First-principles data

single Ru adatom on Mn-substituted Cu(111) (Mn in 1/4 of the top layer) by transition-state theory on r2SCAN+rVV10 with PBEsol's prefactor (remark: not checked against measurements; functionals disagree on its spin; the added element's arrangement is assumed; the prefactor is assumed, and may be tenfold off) → adatom-surface atom exchange rate per path at 25 °C 0.32 s⁻¹, adatom-surface atom exchange rate per path at 100 °C 120 s⁻¹, adatom-surface atom exchange rate per path at 250 °C 99000 s⁻¹, adatom-surface atom exchange rate per path at 400 °C 4.1e+06 s⁻¹